DFT results

GGA-PBEsol gives Ba₂ZrTiO₆ in Pmm2, #25 (uniaxially strained by -1.6% along [100]) a volume of 13.7 Å³ per atom.
GGA-PBE predicts that MoSi2-type Cr₂Al (uniaxially strained by +1% along [110]) (remark: without LO-TO splitting) has a top optical phonon of 379 cm⁻¹.